F diffusion along the Σ17 (530)[001] symmetric tilt grain boundary in bcc W
functional: RPBE
remark: the same calculation in r2SCAN missed its lab check
relative stability of substitutional F (energy above the lowest-energy F state there): 0.00 eV
interstitial F energy relative to the most stable F site there: 0.07 eV

GB diffusion of F in fcc Rh, Σ9 (114)[1-10] symmetric tilt boundary
functional: r²SCAN
remark: this method missed its lab check
relative stability of substitutional F (energy above the lowest-energy F state there): 0.00 eV
energy of the F–vacancy pair on the Rh lattice sites above the F ground-state configuration there: 0.27 eV
interstitial F energy relative to the most stable F site there: 0.36 eV